Relaxed structures from a DFT study of Fe on Si's site at the Si core of the 90° Shockley partial in SiC (F-43m)

They can include metastable forms and reference structures, such as a clean host or a free molecule. Learned potentials proposed many of the starting structures, and made any amorphous part.

The defect in the dipole's cell (C288FeSi287, charge -2, net moment 4 μB), relaxed in r2SCAN:
576
Lattice="15.0888 -15.1411 0.0158 16.9147 15.1411 -0.0209 0 0 12.3218" pbc="T T T"
Si 17.464 -12.284 0.012
C 12.054 -10.417 0.012
Si 13.836 -9.778 0.01
C 8.442 -7.882 0.019
C 13.822 -7.885 0.008
Si 15.606 -7.252 0.006
Si 10.241 -7.24 0.007
C 15.643 -5.365 0.005
C 20.925 -5.377 0.005
Si 22.697 -4.785 0.022
Si 6.614 -4.682 0.017
Si 12.088 -4.714 0.004
Si 17.428 -4.731 0.003
C 22.752 -2.898 0.023
C 27.847 -2.918 0.008
C 6.55 -2.791 0.015
C 12.191 -2.825 0.003
C 17.536 -2.844 0
Si 2.887 -2.192 0.012
Si 14.025 -2.199 0.003
C 2.627 -0.305 0.029
C 14.28 -0.315 0.004
Si 0.821 0.322 0.003
Si 6.116 0.388 0.01
C 16.273 2.211 -0.003
C 27.267 2.157 0.006
Si 18.074 2.843 -0.006
Si 29.044 2.83 -0.005
Si 12.792 2.874 -0.003
C 12.854 4.749 0.002
C 18.153 4.736 0
C 23.548 4.684 0.03
Si 25.35 5.334 0.006
Si 9.343 5.378 -0.009
Si 14.62 5.367 0.001
Si 19.949 5.357 0.005
C 9.34 7.24 -0.003
C 14.633 7.25 0.005
C 19.969 7.257 0.003
Si 11.103 7.847 0.02
Si 16.399 7.885 0
Si 21.76 7.894 0.008
C 11.082 9.713 0.047
C 16.365 9.774 -0.004
C 21.739 9.797 -0.002
Si 12.828 10.352 0.006
Si 18.132 10.411 -0.006
C 18.037 12.301 -0.014
Si 14.472 12.907 -0.017
Si 10.829 0.455 0.088
Si 23.539 2.758 0.065
Si 24.521 -2.324 0.171
C 25.056 -0.499 0.606
Fe 8.766 0.369 1.225
C 26.591 -0.495 1.316
C 13.053 -12.937 1.547
C 14.738 -10.407 1.549
C 20.031 -10.363 1.531
Si 16.507 -9.77 1.547
C 11.13 -7.891 1.549
C 16.49 -7.884 1.545
C 21.774 -7.878 1.537
Si 12.928 -7.253 1.549
Si 23.546 -7.295 1.549
Si 18.26 -7.248 1.544
C 12.965 -5.355 1.549
C 18.29 -5.367 1.543
Si 9.368 -4.665 1.52
Si 14.769 -4.728 1.546
Si 20.063 -4.749 1.545
C 20.147 -2.866 1.539
C 9.413 -2.752 1.467
C 14.876 -2.839 1.546
Si 11.311 -2.155 1.528
Si 16.69 -2.204 1.538
C 22.17 -0.379 1.489
C 16.932 -0.318 1.523
Si 13.459 0.331 1.546
Si 18.754 0.313 1.497
Si 30.178 0.311 1.511
C 3.265 2.231 1.532
C 13.631 2.219 1.537
C 18.958 2.202 1.527
C 8.422 2.366 1.496
Si 15.413 2.846 1.537
Si 20.79 2.807 1.533
Si 4.992 2.906 1.517
Si 10.155 2.901 1.533
C 15.491 4.735 1.541
C 20.845 4.712 1.543
C 26.243 4.665 1.54
C 10.223 4.78 1.536
Si 6.702 5.401 1.508
Si 11.98 5.37 1.544
Si 17.271 5.367 1.54
C 17.291 7.26 1.541
Si 13.747 7.869 1.547
Si 19.073 7.893 1.541
C 13.716 9.748 1.548
C 19.045 9.79 1.537
Si 15.465 10.394 1.537
Si 20.829 10.437 1.537
C 15.374 12.281 1.524
Si 17.115 12.931 1.523
C 16.892 14.822 1.517
Si 14.817 -12.295 1.55
Si 11.13 -9.804 1.553
Si 7.545 -7.229 1.562
C 23.541 -5.444 1.558
C 7.551 -5.302 1.553
Si 25.29 -4.84 1.625
C 3.836 -2.807 1.557
Si 21.92 -2.27 1.553
Si 26.965 -2.331 1.555
Si 5.634 -2.137 1.57
C 11.686 -0.292 1.568
C 5.366 -0.25 1.599
Si 3.505 0.346 1.557
Si 26.266 2.729 1.553
Si 22.652 5.331 1.569
C 11.99 7.24 1.556
C 22.667 7.253 1.551
C 25.263 -2.995 1.715
C 24.381 2.109 1.657
Si 23.917 0.234 1.868
C 29.28 -0.337 3.01
Si 21.335 0.271 3.018
Si 27.402 0.264 2.963
Si 7.583 2.955 3.011
C 15.717 -12.926 3.088
Si 17.469 -12.286 3.091
C 12.05 -10.425 3.09
C 17.395 -10.401 3.086
Si 13.834 -9.782 3.088
Si 19.151 -9.758 3.08
C 8.442 -7.887 3.099
C 13.822 -7.889 3.087
C 19.13 -7.885 3.082
Si 15.606 -7.254 3.085
Si 20.894 -7.271 3.079
Si 10.238 -7.233 3.088
C 15.644 -5.367 3.083
C 20.901 -5.412 3.084
C 10.259 -5.315 3.08
Si 22.667 -4.844 3.091
Si 12.078 -4.704 3.088
Si 17.428 -4.731 3.082
Si 6.657 -4.635 3.099
C 22.675 -3.017 3.089
C 27.85 -2.904 3.102
C 12.16 -2.808 3.092
C 17.533 -2.846 3.078
C 6.649 -2.677 3.102
Si 2.876 -2.195 3.088
Si 14.014 -2.193 3.086
Si 19.32 -2.22 3.075
Si 8.62 -2.11 3.051
C 2.634 -0.304 3.081
C 9.148 -0.343 3.065
C 14.276 -0.31 3.096
C 19.544 -0.332 3.054
Si 0.832 0.324 3.068
Si 16.09 0.322 3.076
Si 10.839 0.353 3.102
C 11.015 2.241 3.071
C 16.279 2.211 3.073
C 21.656 2.159 3.096
C 27.242 2.162 3.065
C 5.821 2.356 3.074
Si 18.08 2.84 3.071
Si 29.032 2.819 3.061
Si 12.779 2.852 3.078
C 12.847 4.736 3.083
C 18.157 4.736 3.077
C 23.545 4.682 3.129
C 7.571 4.817 3.056
Si 25.35 5.329 3.088
Si 9.341 5.392 3.067
Si 14.616 5.36 3.082
Si 19.954 5.359 3.082
C 14.63 7.245 3.085
C 9.338 7.252 3.081
C 19.977 7.266 3.081
Si 11.106 7.843 3.1
Si 16.397 7.882 3.081
Si 21.772 7.907 3.087
C 11.091 9.699 3.129
C 16.363 9.771 3.077
C 21.764 9.828 3.078
Si 12.827 10.356 3.094
Si 18.128 10.408 3.074
C 18.031 12.298 3.065
Si 14.467 12.916 3.056
Si 6.046 0.508 3.206
Si 23.528 2.759 3.185
Si 24.355 -2.347 3.268
C 23.845 -0.513 3.731
Si 8.129 0.503 4.287
C 22.303 -0.499 4.403
C 26.735 -0.381 4.548
C 13.038 -12.94 4.622
Si 14.809 -12.301 4.627
C 14.733 -10.411 4.628
C 20.026 -10.359 4.632
Si 11.149 -9.783 4.631
Si 16.503 -9.773 4.626
C 11.14 -7.88 4.627
C 16.486 -7.887 4.625
C 21.773 -7.871 4.624
Si 18.256 -7.251 4.622
Si 23.545 -7.284 4.635
Si 7.544 -7.233 4.64
Si 12.934 -7.249 4.626
C 12.971 -5.356 4.622
C 18.284 -5.373 4.623
C 23.543 -5.427 4.644
C 7.55 -5.308 4.638
Si 20.057 -4.762 4.622
Si 9.369 -4.676 4.637
Si 14.772 -4.728 4.623
C 20.133 -2.888 4.619
C 3.809 -2.83 4.626
C 9.406 -2.77 4.646
C 14.883 -2.841 4.619
Si 21.902 -2.326 4.61
Si 26.96 -2.273 4.632
Si 16.692 -2.203 4.617
Si 5.582 -2.145 4.628
C 16.933 -0.317 4.613
Si 3.429 0.336 4.641
Si 13.44 0.336 4.646
Si 18.734 0.317 4.599
Si 30.156 0.309 4.57
C 3.252 2.23 4.623
C 13.64 2.221 4.619
C 18.946 2.207 4.615
C 8.434 2.326 4.56
Si 15.421 2.845 4.615
Si 20.77 2.821 4.62
Si 26.337 2.807 4.638
Si 4.98 2.91 4.619
Si 10.191 2.902 4.598
C 15.494 4.736 4.62
C 20.839 4.722 4.627
C 26.278 4.709 4.623
C 10.214 4.771 4.609
Si 22.645 5.342 4.649
Si 6.696 5.408 4.596
Si 11.982 5.367 4.624
Si 17.274 5.364 4.619
C 11.987 7.236 4.638
C 17.29 7.257 4.62
C 22.664 7.258 4.632
Si 13.748 7.865 4.626
Si 19.071 7.887 4.62
C 13.718 9.742 4.628
C 19.039 9.781 4.615
Si 15.464 10.396 4.616
Si 20.819 10.423 4.615
C 15.372 12.286 4.602
Si 17.114 12.932 4.602
C 16.892 14.824 4.581
Si 25.3 -4.827 4.683
C 25.278 -2.974 4.74
Si 11.294 -2.15 4.651
C 5.173 -0.281 4.672
C 11.61 -0.267 4.692
C 24.555 2.142 4.742
Si 24.987 0.26 4.954
C 7.805 -0.288 5.991
Si 21.507 0.262 6.048
Si 8.323 -2.143 6.104
C 19.631 -0.334 6.1
C 29.363 -0.34 6.126
Si 27.568 0.263 6.082
C 21.687 2.161 6.137
C 5.87 2.26 6.147
Si 7.587 2.937 6.103
C 7.574 4.796 6.13
Si 9.341 5.387 6.146
C 18.032 12.299 6.147
Si 14.473 12.907 6.144
C 15.706 -12.927 6.17
Si 17.457 -12.284 6.171
C 12.054 -10.419 6.173
C 17.391 -10.396 6.168
Si 13.836 -9.779 6.171
Si 19.145 -9.738 6.161
C 8.443 -7.885 6.18
C 13.823 -7.886 6.168
C 19.133 -7.864 6.163
Si 15.606 -7.252 6.166
Si 10.244 -7.246 6.17
Si 20.902 -7.247 6.162
C 15.643 -5.364 6.165
C 20.924 -5.374 6.167
C 10.277 -5.343 6.16
Si 22.697 -4.784 6.182
Si 6.604 -4.695 6.175
Si 12.092 -4.717 6.163
Si 17.428 -4.73 6.163
C 22.751 -2.897 6.184
C 27.847 -2.917 6.169
C 6.524 -2.806 6.172
C 12.199 -2.829 6.159
C 17.536 -2.843 6.159
Si 2.878 -2.194 6.173
Si 14.034 -2.198 6.161
Si 19.331 -2.216 6.151
C 2.615 -0.307 6.188
C 14.306 -0.316 6.162
Si 0.814 0.322 6.162
Si 16.095 0.322 6.151
Si 6.046 0.361 6.18
C 16.28 2.213 6.157
C 27.267 2.156 6.167
C 11.074 2.348 6.153
Si 18.078 2.843 6.155
Si 23.539 2.758 6.226
Si 29.043 2.829 6.155
Si 12.825 2.896 6.158
C 18.154 4.736 6.161
C 23.548 4.683 6.191
C 12.868 4.765 6.165
Si 25.35 5.332 6.167
Si 14.63 5.376 6.162
Si 19.949 5.356 6.166
C 9.338 7.244 6.158
C 14.637 7.256 6.167
C 19.967 7.255 6.164
Si 11.103 7.85 6.179
Si 16.401 7.887 6.161
Si 21.757 7.889 6.169
C 11.082 9.715 6.208
C 16.365 9.775 6.157
C 21.732 9.79 6.16
Si 12.828 10.353 6.166
Si 18.13 10.41 6.155
Si 24.521 -2.323 6.332
Si 10.923 0.497 6.281
C 25.056 -0.499 6.767
Si 8.822 0.505 7.312
C 26.592 -0.494 7.478
C 9.415 -2.741 7.616
C 8.448 2.321 7.625
C 13.052 -12.937 7.709
Si 14.815 -12.295 7.712
C 14.737 -10.407 7.71
C 20.025 -10.36 7.689
Si 11.131 -9.806 7.715
Si 16.505 -9.769 7.708
C 11.132 -7.894 7.712
C 16.489 -7.884 7.706
C 21.772 -7.875 7.698
Si 12.93 -7.255 7.71
Si 23.544 -7.292 7.71
Si 7.546 -7.229 7.722
Si 18.258 -7.246 7.704
C 12.969 -5.358 7.708
C 18.289 -5.365 7.704
C 23.541 -5.443 7.719
C 7.552 -5.299 7.711
Si 9.373 -4.664 7.674
Si 14.772 -4.729 7.706
Si 20.062 -4.747 7.706
C 20.146 -2.864 7.7
C 3.825 -2.813 7.718
C 14.882 -2.839 7.706
Si 21.92 -2.269 7.714
Si 26.965 -2.33 7.716
Si 11.342 -2.154 7.683
Si 16.695 -2.202 7.699
Si 5.613 -2.141 7.731
C 22.169 -0.379 7.65
C 11.764 -0.3 7.738
C 16.94 -0.317 7.686
Si 3.478 0.344 7.722
Si 13.506 0.326 7.713
Si 18.758 0.313 7.659
Si 30.177 0.311 7.673
C 3.255 2.231 7.692
C 13.65 2.22 7.7
C 18.96 2.203 7.689
Si 26.266 2.728 7.714
Si 15.426 2.848 7.7
Si 20.791 2.807 7.694
Si 4.977 2.911 7.674
Si 10.2 2.944 7.682
C 15.497 4.737 7.702
C 20.846 4.712 7.704
C 26.243 4.665 7.702
C 10.218 4.797 7.697
Si 22.653 5.331 7.73
Si 6.693 5.408 7.667
Si 11.988 5.378 7.704
Si 17.275 5.368 7.701
C 11.989 7.244 7.717
C 17.292 7.261 7.702
C 22.668 7.254 7.712
Si 13.748 7.871 7.708
Si 19.072 7.892 7.702
C 13.715 9.749 7.71
C 19.042 9.789 7.698
Si 15.465 10.395 7.698
Si 20.824 10.433 7.698
C 15.373 12.281 7.686
Si 17.114 12.931 7.686
C 16.891 14.822 7.68
Si 25.29 -4.839 7.786
C 5.315 -0.256 7.766
C 24.381 2.109 7.818
C 25.263 -2.995 7.876
Si 23.916 0.234 8.029
C 9.114 -0.278 9.02
Si 27.403 0.264 9.125
C 17.393 -10.4 9.248
Si 13.834 -9.782 9.25
Si 19.149 -9.756 9.242
C 13.823 -7.889 9.249
C 19.129 -7.883 9.243
Si 15.606 -7.254 9.247
Si 20.892 -7.269 9.241
Si 10.239 -7.232 9.247
C 15.644 -5.367 9.246
C 20.9 -5.411 9.245
C 10.261 -5.31 9.235
Si 12.084 -4.707 9.246
Si 17.428 -4.731 9.244
C 22.674 -3.017 9.25
C 17.533 -2.846 9.241
Si 14.026 -2.193 9.248
Si 19.32 -2.219 9.238
Si 8.615 -2.1 9.188
C 19.545 -0.332 9.218
C 29.28 -0.337 9.173
Si 0.829 0.324 9.235
Si 10.876 0.343 9.237
Si 16.103 0.322 9.244
Si 21.336 0.272 9.18
C 11.015 2.237 9.215
C 16.284 2.212 9.239
C 27.242 2.162 9.227
C 5.812 2.365 9.222
Si 18.083 2.841 9.235
Si 29.032 2.818 9.223
Si 12.787 2.851 9.234
Si 7.572 2.955 9.172
C 12.846 4.734 9.242
C 18.159 4.737 9.24
C 7.574 4.811 9.198
Si 25.351 5.33 9.249
Si 9.339 5.398 9.233
Si 14.617 5.36 9.242
Si 19.956 5.36 9.244
C 14.63 7.244 9.246
C 9.337 7.254 9.242
C 19.978 7.267 9.242
Si 16.397 7.882 9.242
Si 21.773 7.909 9.248
C 16.362 9.771 9.238
C 21.766 9.832 9.238
Si 18.128 10.408 9.236
C 18.031 12.298 9.228
Si 14.467 12.916 9.218
C 15.715 -12.926 9.251
Si 17.466 -12.285 9.254
C 12.05 -10.425 9.252
C 8.443 -7.884 9.26
Si 22.666 -4.843 9.253
Si 6.659 -4.631 9.257
C 27.849 -2.904 9.264
C 12.173 -2.812 9.25
C 6.654 -2.666 9.253
Si 2.876 -2.195 9.254
C 2.63 -0.304 9.253
C 14.3 -0.311 9.268
Si 6.017 0.514 9.348
C 21.657 2.16 9.258
Si 23.529 2.76 9.347
C 23.546 4.683 9.291
Si 11.106 7.845 9.263
C 11.091 9.699 9.29
Si 12.827 10.356 9.256
Si 24.355 -2.347 9.429
C 23.845 -0.513 9.892
Si 8.117 0.52 10.341
C 22.304 -0.499 10.565
C 26.734 -0.381 10.709
Si 30.156 0.309 10.733
C 8.424 2.331 10.694
C 16.892 14.824 10.747
C 13.039 -12.94 10.785
Si 14.81 -12.3 10.79
C 14.734 -10.411 10.791
C 20.027 -10.356 10.79
Si 11.149 -9.781 10.793
Si 16.504 -9.773 10.789
C 11.14 -7.877 10.787
C 16.487 -7.887 10.787
C 21.775 -7.874 10.78
Si 18.257 -7.251 10.784
Si 23.545 -7.285 10.799
Si 7.546 -7.227 10.801
Si 12.934 -7.248 10.788
C 12.971 -5.355 10.785
C 18.285 -5.373 10.785
C 23.543 -5.427 10.805
C 7.554 -5.298 10.797
Si 20.057 -4.762 10.784
Si 25.299 -4.828 10.845
Si 9.373 -4.662 10.787
Si 14.773 -4.728 10.786
C 20.133 -2.889 10.781
C 3.822 -2.823 10.787
C 14.883 -2.842 10.785
C 9.424 -2.743 10.777
Si 21.902 -2.326 10.772
Si 26.959 -2.273 10.794
Si 11.303 -2.161 10.804
Si 16.693 -2.203 10.782
Si 5.603 -2.131 10.797
C 5.195 -0.268 10.841
C 11.582 -0.28 10.836
C 16.935 -0.318 10.783
Si 3.442 0.341 10.809
Si 13.432 0.334 10.802
Si 18.736 0.317 10.764
C 3.256 2.233 10.782
C 13.628 2.217 10.78
C 18.947 2.208 10.778
Si 15.415 2.843 10.778
Si 20.771 2.822 10.783
Si 26.337 2.808 10.799
Si 4.983 2.916 10.781
Si 10.178 2.895 10.751
C 15.491 4.734 10.781
C 20.84 4.723 10.789
C 26.278 4.71 10.784
C 10.212 4.765 10.766
Si 22.646 5.344 10.811
Si 6.7 5.403 10.756
Si 11.978 5.363 10.785
Si 17.272 5.364 10.78
C 11.986 7.233 10.798
C 17.291 7.257 10.781
C 22.666 7.262 10.793
Si 13.746 7.863 10.788
Si 19.072 7.889 10.782
C 13.717 9.74 10.789
C 19.042 9.784 10.776
Si 15.464 10.395 10.777
Si 20.824 10.43 10.777
C 15.372 12.286 10.764
Si 17.115 12.932 10.764
C 25.278 -2.975 10.901
C 24.555 2.142 10.903
Si 24.987 0.26 11.115
C 7.887 -0.303 11.974
Si 21.508 0.262 12.21
Si 27.567 0.263 12.243
C 15.711 -12.926 12.332
C 17.395 -10.396 12.33
Si 19.15 -9.74 12.325
C 19.135 -7.866 12.325
Si 20.905 -7.252 12.323
C 10.272 -5.333 12.318
Si 19.331 -2.217 12.313
Si 8.365 -2.104 12.252
C 19.632 -0.335 12.263
C 29.362 -0.34 12.288
Si 16.082 0.322 12.313
C 21.688 2.161 12.299
C 5.873 2.27 12.301
C 11.028 2.306 12.305
Si 7.601 2.923 12.287
C 7.576 4.795 12.282
